DFT results

the reaction Ni(dmap)2* → Ni(CH3N(CH3)CH2C(CH3)O)(dmap)* + H* on Ni/Si-terminated NiSi(111) precovered with 3.9 CH3 per nm² (1.54 nm² cell, dmap: 1-dimethylamino-2-propoxide) was studied in harmonic transition-state theory on optB88-vdW//rev-vdW-DF2 (remark: the same calculation in rev-vdW-DF2 missed its lab check on clean surfaces' barriers; a bond is so stretched that an adsorbate may be little more than its pieces; the barrier may be far too high, as the path may not begin at the reactant's lowest pose; the layer rearranges into a higher form than its reference, and a lower one may exist; may be too fast, as any rise to the separated fragments isn't counted), where its log10 of the forward rate constant in s⁻¹ (200 °C) equals -18.4, its log10 of the forward rate constant in s⁻¹ (300 °C) equals -12.6 and its log10 of the forward rate constant in s⁻¹ (400 °C) equals -8.5.

F on O's site in amorphous In-Zn oxide (In:Zn = 1:1) (charge +1, as a fluoride ion, with F bonded to Zn at 2.01 Å, In at 2.12 Å, Zn at 2.22 Å) was studied in r2SCAN (remark: a learned potential made the glass), where its highest harmonic wavenumber of the defect's atoms, with the host held equals 409 cm-1 and its Bader charge of that F equals -0.78 e.